Simulation summary

[optB86b-vdW on r²SCAN geometries] cubic RuAl (ruthenium aluminide) [Pm-3m], Bi in solid solution, chemical potentials bounded by the elemental phases or spontaneous vacancy formation, competing compounds not considered (remark: the same calculation in r2SCAN missed its lab check; this route is in doubt): equilibrium activation energy Q for diffusion via Al vacancies in the Ru-rich limit, measured from its lowest-energy site = 5.11 eV, activation energy for Al-vacancy-mediated diffusion at equilibrium under Al-rich conditions, referenced to the most stable site = 7.85 eV
[r2SCAN] NbAl3 [I4/mmm], dissolved Zn, rich limits set by the pure elements or spontaneous vacancies, ignoring other compounds (remark: this method missed its lab check): equilibrium activation energy Q for diffusion via Al vacancies in the Nb-rich limit, measured from its lowest-energy site = 3.08 eV, activation energy for Al-vacancy-mediated diffusion at equilibrium under Al-rich conditions, referenced to the most stable site = 3.72 eV
[PBEsol on r²SCAN geometries] cubic AuAl2 (purple gold) [Fm-3m], Os in solid solution, chemical potentials bounded by the elemental phases or spontaneous vacancy formation, competing compounds not considered (remark: the same calculation in r2SCAN missed its lab check): equilibrium activation energy Q for diffusion via Al vacancies in the Au-rich limit, measured from its lowest-energy site = 3.68 eV, activation energy for Al-vacancy-mediated diffusion at equilibrium under Al-rich conditions, referenced to the most stable site = 6.39 eV
[RPBE on r²SCAN geometries] cubic Al1 Os1 [Pm-3m], Rh in solid solution, chemical potentials bounded by the elemental phases or spontaneous vacancy formation, competing compounds not considered (remark: the same calculation in r2SCAN missed its lab check; this route is in doubt): equilibrium activation energy Q for diffusion via Al vacancies in the Os-rich limit, measured from its lowest-energy site = 7.93 eV, activation energy for Al-vacancy-mediated diffusion at equilibrium under Al-rich conditions, referenced to the most stable site = 10.10 eV
[PBEsol on r²SCAN geometries] tetragonal TiAl3 (titanium trialuminide) [I4/mmm], Cd in solid solution, chemical potentials bounded by the elemental phases or spontaneous vacancy formation, competing compounds not considered (remark: the same calculation in r2SCAN missed its lab check; this route is in doubt): equilibrium activation energy Q for diffusion via Al vacancies in the Ti-rich limit, measured from its lowest-energy site = 2.68 eV, activation energy for Al-vacancy-mediated diffusion at equilibrium under Al-rich conditions, referenced to the most stable site = 3.22 eV
[optB86b-vdW on r²SCAN geometries] NiAl [Pm-3m], dissolved Bi, rich limits set by the pure elements or spontaneous vacancies, ignoring other compounds (remark: the same calculation in r2SCAN missed its lab check; this route is in doubt): equilibrium activation energy Q for diffusion via Al vacancies in the Ni-rich limit, measured from its lowest-energy site = 2.16 eV, activation energy for Al-vacancy-mediated diffusion at equilibrium under Al-rich conditions, referenced to the most stable site = 3.22 eV
[PBEsol on r²SCAN geometries] PtAl2 [Fm-3m], dissolved Ir, rich limits set by the pure elements or spontaneous vacancies, ignoring other compounds (remark: the same calculation in r2SCAN missed its lab check): equilibrium activation energy Q for diffusion via Al vacancies in the Pt-rich limit, measured from its lowest-energy site = 2.39 eV, activation energy for Al-vacancy-mediated diffusion at equilibrium under Al-rich conditions, referenced to the most stable site = 7.44 eV